Q: What does PET-OMat-S (machine-learned potential) give for a (100)-oriented surface of B27 titanium monosilicide (13.1 Å film)?
A: The specific surface energy is 2.28 J/m2.